Simulation summary

CAM-B3LYP gives Be2Cd2S3Se (Amm2) (P = 10 GPa) a theoretical Eg (direct) of 5.585 eV.